DFT results

Crystal, Theory, Remark, Result
a-Te0.39Se0.35P0.15Ge0.11, r2SCAN+rVV10, a learned potential made the glass, volumetric mass density 4.652 g/cc; Young's modulus 16.4 GPa; average coordination number 2.44; average nearest-neighbor bond length 2.499 angstrom; formation energy 0.00900 eV per atom
amorphous Fe0.32B0.29Co0.29Hf0.1 alloy, r²SCAN, a learned potential made the glass, volumetric mass density 8.869 g/cc; average coordination number 11.9; average nearest-neighbor bond length 2.459 angstrom; formation energy -0.119 eV per atom